Simulation summary

- monoclinic C₆H₈N₈O₈ in C2/m, pressurized to 6 GPa: HSE06+D3 calculated bandgap energy 1.40 eV
- monoclinic SrCaPd₂Al₄Si₂ in C2, biaxially strained by +1.2% in the (100) plane: PET-OMat-S (machine-learned potential) volume per atom 19.5 Å3/atom
- trigonal Mo₂W₂S₅Te₃ in P3m1: HSE06+D3(BJ) calculated minimum direct band gap 1.131 eV, hole effective mass (harmonic mean over directions) 0.751 mₑ
- tetragonal ordered Sn₀.₈Ge₀.₂Se in I4: DFT-r2SCAN lattice constant a 9.417 Å, c-axis length 6.033 Å, volumetric mass density 5.850 g/cm^3, average nearest-neighbor distance 2.779 Å
- half-Heusler HfPtPb in F-43m: DFT-PBEsol (remark: without LO-TO splitting) top zone-centre optical mode 154 1/cm
- orthorhombic URh₂Ge₂ in Fmmm: DFT-r2SCAN volume per atom 17.7 Å3/atom
- V2IrNi2Si4 in P3m1, +1% uniaxial strain along [0001]: DFT-PBEsol net magnetic moment μ 0.17 μB per atom
- tetragonal AgCrTeF₂ in P4/mmm, ferromagnetic alignment: DFT (LDA) net magnetic moment μ 0.66 μB per atom
- TiCu4Cd in F-43m: DFT-PBEsol lowest zone-centre optic mode frequency (negative when imaginary) 97.29 1/cm
- CoTiRhSe4 in Cm: BEEF-vdW (remark: doubtful: it includes the strain energy of another functional's geometry) ΔEf -0.60 eV/atom
- Mg2Pt4B in Cmmm: DFT (LDA) DOS within ~0.2 eV of EF 0.305 states/eV per atom
- YRu in Pm-3m: DFT-HSE06 DOS within ~0.2 eV of EF 0.488 states/eV per atom, mean carrier speed at the Fermi energy 9.156 10⁵ m/s, GH 55.63 GPa, polycrystalline Young's modulus (Hill) 144.7 GPa, elastic stiffness constant C11 230.0 GPa, elastic stiffness constant C12 66.01 GPa
- trigonal Mg₂Al₂S₃Te₂ in P3̄m1: HSE06+D3 calculated minimum direct band gap 3.721 eV
- tetragonal HfTe in P4/nmm, biaxially strained by +2.4% in the (001) plane: DFT (LDA) DOS within ~0.2 eV of EF 0.478 states/eV per atom, mean carrier speed at the Fermi energy 3.080 10⁵ m/s, energy difference ΔE with respect to the unstrained lattice 16.36 meV atom⁻¹, average in-plane stress (σxx + σyy)/2 (tensile > 0) 4.710 GPa
- tetragonal NbRhAu in I4mm: N12 calculated bandgap energy 0.00 eV
- trigonal Pb₃Ge₃S₂Se₄ in P3̄m1: DFT-HSE06 calculated bandgap energy 0.43 eV